{"formula": "LaY2Fe4Ni5", "sg": "C2", "xc": "PBEsol+DMFT", "largest lasting moment of a d shell in the paramagnet [μB]": 1.935, "largest instantaneous moment of a d shell [μB]": 2.410, "mass enhancement of the quasiparticles": 3.735}
{"formula": "In4SbTe3", "sg": "I4/mmm", "case": "Se replacing Te (site 2 of 2), 1 out of 12", "xc": "DFT-r2SCAN", "substitution energy [eV]": -0.31}